Calculated properties

Ge4Se3S [P-1, no. 2], Pt_Ge defect, ordered alloy, 2i site coordinated by 1 S and 2 Se, mean distance 2.53 Å; r2SCAN+rVV10; d_NN(Pt–S) at q = +1 2.49 Å; displacement of Pt from the lattice site in charge state +1 0.94 Å; d_NN(Pt–S) at q = 0 2.39 Å; displacement of Pt from the lattice site in charge state 0 1.38 Å; d_NN(Pt–Se) at q = -2 2.47 Å; displacement of Pt from the lattice site in charge state -2 0.97 Å